| Compound | Theory | Remark | Thermochemical threshold energy at 0 K [eV] |
|---|---|---|---|
| gas-phase dissociative electron attachment e⁻ + AlMe3(AsH3) → AlMe3⁻ + AsH3 | PBE0-D3(BJ)//ωB97X-D3(BJ) | not checked against measurements | 0.38 |